DFT results

compound & symmetry & case & method & remark & result \\
\hline
TaN (tantalum mononitride) & P-6m2, #187 & isolated 2.16 nm thick (0001) slab, 15 atomic layers, both faces Ta-terminated, 300 K, current along [1-100] & r²SCAN & not checked against measurements; magnetic here, unlike the bulk, perhaps spuriously; functionals differ widely on its moments; another spin state competes & ballistic conductance per unit width for a Fermi level shift of -0.2 eV 10.4 G₀/nm; ballistic conductance per unit width for a Fermi level shift of -0.1 eV 8.49 G₀/nm; ballistic conductance per unit width for a Fermi level shift of +0.1 eV 5.89 G₀/nm; ballistic conductance per unit width for a Fermi level shift of +0.2 eV 5.32 G₀/nm \\
CoSi$_{2}$ (cobalt disilicide) & Fm-3m, #225 & isolated 1.13 nm thick (110) slab, 6 atomic layers, with 5 O atoms/nm² adsorbed in an ordered layer on the top face, 300 K, current along [001] & PBEsol on rescaled r2SCAN geometries & not checked against measurements & conductance per unit width in the ballistic limit 6.54 G₀/nm; area-specific ballistic conductance G$_{bal}$/A 0.449 ×10¹⁵ S/m²; specific ballistic conductance (G/A) divided by its bulk value 0.558; conductivity ratio σ/σ$_{bulk}$ assuming equal, constant relaxation times 0.267; ballistic conductance ratio G/G$_{clean}$ (same crystallographic direction) 1.17 \\
AlIr & Pm-3m, #221 & isolated 1.06 nm thick (110) slab, 5 atomic layers, with 7.9 F atoms/nm² adsorbed in an ordered layer on the top face, 300 K, current along [001] & PBEsol on rescaled r2SCAN geometries & not checked against measurements & ballistic conductance per unit width for a Fermi level shift of -0.2 eV 9.99 G₀/nm; ballistic conductance per unit width for a Fermi level shift of -0.1 eV 9.73 G₀/nm; ballistic conductance per unit width for a Fermi level shift of +0.1 eV 8.83 G₀/nm; ballistic conductance per unit width for a Fermi level shift of +0.2 eV 7.80 G₀/nm \\
Ru (ruthenium metal) & P6$_{3}$/mmc, #194 & isolated 1.07 nm thick (0001) slab, 5 atomic layers, with 7.9 O atoms/nm² adsorbed in an ordered layer on the top face, 300 K, current along [11-20] & RPBE on rescaled r2SCAN geometries & not checked against measurements & conductance per unit width in the ballistic limit 17.0 G₀/nm; area-specific ballistic conductance G$_{bal}$/A 1.22 ×10¹⁵ S/m²; specific ballistic conductance (G/A) divided by its bulk value 0.850; conductivity ratio σ/σ$_{bulk}$ assuming equal, constant relaxation times 0.580; ballistic conductance ratio G/G$_{clean}$ (same crystallographic direction) 0.702 \\
MoSi$_{2}$ (moly disilicide) & I4/mmm, #139 & isolated 1.13 nm thick (110) slab, 5 atomic layers, with 5.6 H atoms/nm² adsorbed in an ordered layer on the top face, 300 K, current along [1-1-1] & RPBE on rescaled r2SCAN geometries & not checked against measurements & ballistic conductance per unit width for a Fermi level shift of -0.2 eV 7.00 G₀/nm; ballistic conductance per unit width for a Fermi level shift of -0.1 eV 5.39 G₀/nm; ballistic conductance per unit width for a Fermi level shift of +0.1 eV 4.99 G₀/nm; ballistic conductance per unit width for a Fermi level shift of +0.2 eV 5.30 G₀/nm \\
Al$_{3}$Sc (scandium trialuminide) & Pm-3m, #221 & isolated 1.89 nm thick (111) slab, 8 atomic layers, 300 K, current along [10-1] & r²SCAN & not checked against measurements & conductance per unit width in the ballistic limit 9.38 G₀/nm; area-specific ballistic conductance G$_{bal}$/A 0.385 ×10¹⁵ S/m²; specific ballistic conductance (G/A) divided by its bulk value 0.674; conductivity ratio σ/σ$_{bulk}$ assuming equal, constant relaxation times 0.378 \\
NiSi$_{2}$ (nickel disilicide) & Fm-3m, #225 & isolated 0.93 nm thick (111) slab, 9 atomic layers, both faces Si-terminated and cut 0.78 Å above the next Ni layer, 300 K, current along [1-21] & r²SCAN & not checked against measurements & ballistic conductance per unit width for a Fermi level shift of -0.2 eV 5.29 G₀/nm; ballistic conductance per unit width for a Fermi level shift of -0.1 eV 5.46 G₀/nm; ballistic conductance per unit width for a Fermi level shift of +0.1 eV 8.04 G₀/nm; ballistic conductance per unit width for a Fermi level shift of +0.2 eV 9.16 G₀/nm \\
W (wolfram) & Im-3m, #229 & isolated 0.67 nm thick (110) slab, 3 atomic layers, 300 K, current along [001] & PBEsol on rescaled r2SCAN geometries & not checked against measurements & conductance per unit width in the ballistic limit 12.4 G₀/nm; area-specific ballistic conductance G$_{bal}$/A 1.44 ×10¹⁵ S/m²; specific ballistic conductance (G/A) divided by its bulk value 1.45; conductivity ratio σ/σ$_{bulk}$ assuming equal, constant relaxation times 1.10 \\
CoAl & Pm-3m & free-standing 0.42 nm thick (100) film, 3 atomic layers, both faces Al-terminated, 300 K, current along [010] & GGA-PBEsol & not checked against measurements & ballistic conductance per unit width for a Fermi level shift of -0.2 eV 5.24 G₀/nm; ballistic conductance per unit width for a Fermi level shift of -0.1 eV 5.07 G₀/nm; ballistic conductance per unit width for a Fermi level shift of +0.1 eV 5.97 G₀/nm; ballistic conductance per unit width for a Fermi level shift of +0.2 eV 6.90 G₀/nm \\
NiAl & Pm-3m & free-standing 1.82 nm thick (110) film, 9 atomic layers, with 8.6 F atoms/nm² adsorbed in an ordered layer on the top face, 300 K, current along [001] & PBEsol on rescaled r2SCAN geometries & not checked against measurements & conductance per unit width in the ballistic limit 20.7 G₀/nm; area-specific ballistic conductance G$_{bal}$/A 0.879 ×10¹⁵ S/m²; specific ballistic conductance (G/A) divided by its bulk value 0.884; conductivity ratio σ/σ$_{bulk}$ assuming equal, constant relaxation times 0.671; ballistic conductance ratio G/G$_{clean}$ (same crystallographic direction) 0.876 \\
NiSi (nickel monosilicide) & Pnma, #62 & isolated 1.17 nm thick (010) slab, 7 atomic layers, with 3.5 O atoms/nm² adsorbed in an ordered layer on the top face, 300 K, current along [100] & RPBE on rescaled r2SCAN geometries & not checked against measurements & conductance per unit width in the ballistic limit 6.95 G₀/nm; area-specific ballistic conductance G$_{bal}$/A 0.454 ×10¹⁵ S/m²; specific ballistic conductance (G/A) divided by its bulk value 0.712; conductivity ratio σ/σ$_{bulk}$ assuming equal, constant relaxation times 0.441; ballistic conductance ratio G/G$_{clean}$ (same crystallographic direction) 0.778 \\
Rh (metallic rhodium) & Fm-3m, #225 & isolated 2.2 nm thick (111) slab, 10 atomic layers, 300 K, current along [1-21] & PBEsol + non-self-consistent spin-orbit coupling on rescaled r2SCAN geometries & not checked against measurements; functionals differ widely on its moments & conductance per unit width in the ballistic limit 52.0 G₀/nm; area-specific ballistic conductance G$_{bal}$/A 1.84 ×10¹⁵ S/m²; specific ballistic conductance (G/A) divided by its bulk value 0.810; conductivity ratio σ/σ$_{bulk}$ assuming equal, constant relaxation times 0.656 \\
Ag & Fm-3m & free-standing 0.41 nm thick (100) film, 2 atomic layers, 300 K, current along [011] & RPBE on rescaled r2SCAN geometries & not checked against measurements & conductance per unit width in the ballistic limit 5.18 G₀/nm; area-specific ballistic conductance G$_{bal}$/A 0.953 ×10¹⁵ S/m²; specific ballistic conductance (G/A) divided by its bulk value 1.10; conductivity ratio σ/σ$_{bulk}$ assuming equal, constant relaxation times 1.08 \\
Ir (iridium) & Fm-3m, #225 & isolated 0.67 nm thick (111) slab, 3 atomic layers, with 7.8 Cl atoms/nm² adsorbed in an ordered layer on the top face, 300 K, current along [1-21] & PBEsol on rescaled r2SCAN geometries & not checked against measurements; the adsorbed atoms are so close that they probably repel and overlap & ballistic conductance per unit width for a Fermi level shift of -0.2 eV 14.5 G₀/nm; ballistic conductance per unit width for a Fermi level shift of -0.1 eV 14.6 G₀/nm; ballistic conductance per unit width for a Fermi level shift of +0.1 eV 14.5 G₀/nm; ballistic conductance per unit width for a Fermi level shift of +0.2 eV 15.3 G₀/nm \\
MoP (molybdenum monophosphide) & P-6m2, #187 & isolated 0.8 nm thick (0001) slab, 5 atomic layers, both faces Mo-terminated, with 5.5 N atoms/nm² adsorbed in an ordered layer on the top face, 300 K, current along [11-20] & PBEsol on rescaled r2SCAN geometries & not checked against measurements & ballistic conductance per unit width for a Fermi level shift of -0.2 eV 5.33 G₀/nm; ballistic conductance per unit width for a Fermi level shift of -0.1 eV 4.69 G₀/nm; ballistic conductance per unit width for a Fermi level shift of +0.1 eV 4.26 G₀/nm; ballistic conductance per unit width for a Fermi level shift of +0.2 eV 4.26 G₀/nm \\
CuAl$_{2}$ (copper dialuminide) & I4/mcm, #140 & isolated 0.57 nm thick (110) slab, 5 atomic layers, both faces Al-terminated and cut 1.35 Å above the next Al layer, 300 K, current along [001] & PBEsol on rescaled r2SCAN geometries & not checked against measurements & ballistic conductance per unit width for a Fermi level shift of -0.2 eV 4.26 G₀/nm; ballistic conductance per unit width for a Fermi level shift of -0.1 eV 5.25 G₀/nm; ballistic conductance per unit width for a Fermi level shift of +0.1 eV 6.86 G₀/nm; ballistic conductance per unit width for a Fermi level shift of +0.2 eV 7.25 G₀/nm \\
Mo3Al & Pm-3n & free-standing 0.68 nm thick (100) film, 5 atomic layers, both faces Al/Mo-terminated, 300 K, current along the more conductive in-plane <100> axis & r²SCAN & not checked against measurements; magnetic here, unlike the bulk, perhaps spuriously; functionals differ widely on its moments & conductance per unit width in the ballistic limit 6.14 G₀/nm; area-specific ballistic conductance G$_{bal}$/A 0.699 ×10¹⁵ S/m²; specific ballistic conductance (G/A) divided by its bulk value 1.21; conductivity ratio σ/σ$_{bulk}$ assuming equal, constant relaxation times 1.20; ballistic conductance fraction max(G↑, G↓)/(G↑ + G↓) 50 % \\
Au & Fm-3m & free-standing 1.91 nm thick (111) film, 8 atomic layers, 300 K, current along [1-21] & PBEsol on rescaled r2SCAN geometries & not checked against measurements & conductance per unit width in the ballistic limit 21.0 G₀/nm; area-specific ballistic conductance G$_{bal}$/A 0.862 ×10¹⁵ S/m²; specific ballistic conductance (G/A) divided by its bulk value 0.976; conductivity ratio σ/σ$_{bulk}$ assuming equal, constant relaxation times 0.965 \\
RuAl (ruthenium monoaluminide) & Pm-3m, #221 & isolated 2.95 nm thick (110) slab, 14 atomic layers, 300 K, current along [1-10] & PBEsol on rescaled r2SCAN geometries & not checked against measurements; functionals differ widely on its moments & conductance per unit width in the ballistic limit 35.3 G₀/nm; area-specific ballistic conductance G$_{bal}$/A 0.929 ×10¹⁵ S/m²; specific ballistic conductance (G/A) divided by its bulk value 0.678; conductivity ratio σ/σ$_{bulk}$ assuming equal, constant relaxation times 0.554 \\
Mo & Im-3m & free-standing 4.01 nm thick (110) film, 18 atomic layers, 300 K, current along [001] & r²SCAN & not checked against measurements & conductance per unit width in the ballistic limit 63.9 G₀/nm; area-specific ballistic conductance G$_{bal}$/A 1.23 ×10¹⁵ S/m²; specific ballistic conductance (G/A) divided by its bulk value 1.00; conductivity ratio σ/σ$_{bulk}$ assuming equal, constant relaxation times 0.919 \\
WC (tungsten monocarbide) & P-6m2, #187 & isolated 0.71 nm thick (0001) slab, 5 atomic layers, both faces W-terminated, 300 K, current along [11-20] & RPBE on rescaled r2SCAN geometries & not checked against measurements & ballistic conductance per unit width for a Fermi level shift of -0.2 eV 5.80 G₀/nm; ballistic conductance per unit width for a Fermi level shift of -0.1 eV 5.44 G₀/nm; ballistic conductance per unit width for a Fermi level shift of +0.1 eV 4.84 G₀/nm; ballistic conductance per unit width for a Fermi level shift of +0.2 eV 4.51 G₀/nm \\
RhSi & Pnma & free-standing 0.64 nm thick (001) film, 8 atomic layers, both faces Si-terminated and cut 0.93 Å above the next Rh layer, 300 K, current along [100] & PBEsol + non-self-consistent spin-orbit coupling on rescaled r2SCAN geometries & not checked against measurements & conductance per unit width in the ballistic limit 2.63 G₀/nm; area-specific ballistic conductance G$_{bal}$/A 0.321 ×10¹⁵ S/m²; specific ballistic conductance (G/A) divided by its bulk value 2.72; conductivity ratio σ/σ$_{bulk}$ assuming equal, constant relaxation times 4.29 \\
Cu & Fm-3m & free-standing 1.24 nm thick (111) film, 6 atomic layers, with 9 N atoms/nm² adsorbed in an ordered layer on the top face, 300 K, current along [1-21] & RPBE on rescaled r2SCAN geometries & not checked against measurements & ballistic conductance per unit width for a Fermi level shift of -0.2 eV 13.5 G₀/nm; ballistic conductance per unit width for a Fermi level shift of -0.1 eV 13.9 G₀/nm; ballistic conductance per unit width for a Fermi level shift of +0.1 eV 12.2 G₀/nm; ballistic conductance per unit width for a Fermi level shift of +0.2 eV 10.8 G₀/nm \\
AlPt & P2$_{1}$3, #198 & isolated 1.22 nm thick (100) slab, 10 atomic layers, both faces Al/Pt-terminated and cut 0.92 Å above the next Al/Pt layer, 300 K, current along the more conductive in-plane <100> axis & r²SCAN & not checked against measurements & conductance per unit width in the ballistic limit 5.00 G₀/nm; area-specific ballistic conductance G$_{bal}$/A 0.318 ×10¹⁵ S/m²; specific ballistic conductance (G/A) divided by its bulk value 1.57; conductivity ratio σ/σ$_{bulk}$ assuming equal, constant relaxation times 1.48 \\